Computed values

compound; symmetry; system; theory; remark; substitution energy [eV]
YTaW4; F-43m; Nb substituting for Ta, 1 in 4; revTPSS; doubtful: it includes the strain energy of another functional's geometry; 0.01